Computed values

At the DFT-r2SCAN level, the (100) surface of La2NBi (P4/nmm) (9.5 Å film) shows a surface energy of 0.83 J m⁻².
According to PET-OMAD-S (machine-learned potential), CaZnAs(010) surface (C2/m, #12) (8.4 Å slab) has a surface energy of 0.65 J m⁻².
According to WC, RuB2 (Pmmn) has a density of states within about 0.4 eV of the Fermi energy of 0.252 states/eV per atom.
Experiment gives TaN (hcp) a Young's modulus of 575.6 GPa. At the DFT-HSE06 level, θ-tantalum(III) nitride shows a density of states within about 0.4 eV of the Fermi energy of 0.025 states/eV per atom, a Hill shear modulus of 276.5 GPa, a VRH Young's modulus of 665.2 GPa, a second-order elastic constant C11 of 720.0 GPa, a second-order elastic constant C12 of 215.0 GPa and a second-order elastic constant C13 of 146.3 GPa.
According to PBEsol+U, U2O2Cl5 (Cmmm, #65) (remark: doubtful) has a density of states within about 0.4 eV of the Fermi energy of 0.295 states/eV per atom and an electron spin polarization in an energy window around EF of 100 %.
According to DFT-PBEsol, a (110)-oriented film of ScPtSn (~9 Å thick, outermost Pt replaced by Ni) has a density of states within about 0.2 eV of the Fermi energy of 0.599 states/eV per atom.
According to PET-MAD-S 1.6 (machine-learned potential), ordered BeSn0.5Si0.5Sb1.5As0.5 (P1, #1) has a cell volume per atom of 24.7 Å³ per atom.
At the DFT-r2SCAN level, Sn substituting for Ga in In2GaAlAs4 (I-42m) (1 in 5) shows a lattice parameter a of 5.920 Å, a unit cell dimension c of 11.88 Å, a mean dopant-site bond length (CN = 4) of 2.677 Å and a change in average atomic volume of 2.115 %.
According to r2SCAN+D3(BJ), ordered Ti0.25Hf0.75Se2 (P2/m, #10) (remark: doubtful) has an average electron effective mass of 0.46 m_e.
At the HISS level, ordered GaP0.4As0.4Sb0.2(100) surface (C2, #5) (17.9 Å slab) shows a theoretical band gap of 1.75 eV.
At the DFT-HSE06 level, Pt2Ni2GeTi (P4mm, #99) (remark: doubtful: the average over energy may be far from the value at the Fermi level itself, and can even change the other way) shows a density of states within about 0.4 eV of the Fermi energy of 0.282 states/eV per atom.
According to DFT (LDA), a neutral Se-on-Te antisite (site 4 of 4) in MgZn5Se2Te4 (P3m1) (36-atom cell, from the pure elements) (remark: doubtful: it includes the strain energy of another functional's geometry) has a formation energy E_f of -0.51 eV.
At the PBEsol+DMFT level, the (100) surface of CaRuAsF (P4/nmm) (8.1 Å film) shows a maximum PM-phase persistent d-shell moment of 0.187 μ_B, a largest unscreened (instantaneous) d-shell local moment of 1.472 μ_B and an effective mass enhancement of 1.165.
At the PBEsol+DMFT level, VW2CN2 (P-6m2) shows a maximum PM-phase persistent d-shell moment of 0.176 μ_B and a largest unscreened (instantaneous) d-shell local moment of 1.708 μ_B.
According to SG4, KBiSTe(11-20) surface (R3m, #160) (8.6 Å slab) has a VBM depth below vacuum of 4.31 eV.
According to HSEsol+SOC, a (110) film of Sc5GeS4 (about 12 Å thick ({210} on the underlying cubic axes), with In for the outermost Sc) has a density of states within about 0.2 eV of the Fermi energy of 0.169 states/eV per atom.
At the DD-RSH-CAM level, CsAuTe2Se (C2/c, #15) shows a theoretical maximum gap around the Fermi energy of 1.489 eV and a theoretical ε(lowest unoccupied) − ε(highest occupied) of 1.489 eV.
According to DFT-r2SCAN, the (101) surface of Ca2MgCu4 (I4/mcm) (12.0 Å film) has a surface energy of 0.92 J m⁻².
At the rev-vdW-DF2 level, vanadium replacing tin in cubic niobium-three-tin (substitution level 1/8) (remark: doubtful: it includes the strain energy of another functional's geometry) shows a substitution energy E_sub of 0.01 eV.
At the DFT-r2SCAN level, a neutral vacant strontium site in strontium iron niobate (P21/c, #14) (40-atom simulation cell) (remark: not the ground state; doubtful) shows a total magnetic moment per cell of 18 μ_B and a largest local magnetic moment (spin contribution) of 3.824 μ_B.
According to PET-OMAD-S (machine-learned potential), arsenic replacing sulfur (site 5 of 6) in ZrNbSnS6 (P3m1, #156) (substitution level 1/24) (remark: doubtful: it includes the strain energy of another functional's geometry) has a substitution energy E_sub of 1.82 eV.
According to DFT-r2SCAN, CuZnBi(110) surface (F-43m, #216) (6.6 Å slab) has a work function of 4.39 eV.
According to DFT-HSE06, cobalt replacing iridium in iridium triarsenide (Im-3, #204) (substitution level 1/8) has a theoretical maximum gap around the Fermi energy of 0.572 eV and a theoretical ε(lowest unoccupied) − ε(highest occupied) of 0.572 eV.
At the DFT-r2SCAN level, TaNbInC (P-6m2, #187) shows a density of states within about 0.4 eV of the Fermi energy of 0.402 states/eV per atom.
According to SOGGA, Pd4Ag5(001) surface (I4/mmm, #139) (6.0 Å slab) (remark: doubtful) has a density of states within about 0.2 eV of the Fermi energy of 0.661 states/eV per atom.
At the DFT-r2SCAN level, indium replacing aluminum in ordered Ga0.5Al0.5BAs2 (Amm2, #38) (substitution level 1/4) shows a substitution energy E_sub of 1.10 eV.
At the DFT-PBEsol level, Zr3ZnN(110) surface (Cmcm, #63) (6.4 Å slab) shows a work function of 3.36 eV.
According to DFT-PBEsol, VIr3In2 (P4/mmm, #123) has a formation energy of -0.21 eV/atom.
According to DFT-r2SCAN, aluminum replacing lead (site 1 of 5) in Pb5Sn2S5Se2 (Cm, #8) (substitution level 1/15) has a substitution energy E_sub of 0.27 eV.
According to DFT-PBEsol, SrMg5Y4 (P4/mmm, #123) has a density of states within about 0.4 eV of the Fermi energy of 1.010 states/eV per atom.
According to DFT-r2SCAN, a 2D sheet of HfSeTe has an electron affinity (EA) of 4.80 eV.
According to DFT-r2SCAN, V2GaC (R-3m) has a density of states within about 0.2 eV of the Fermi energy of 0.610 states/eV per atom and a mean carrier speed at the Fermi energy of 3.251 10⁵ m/s.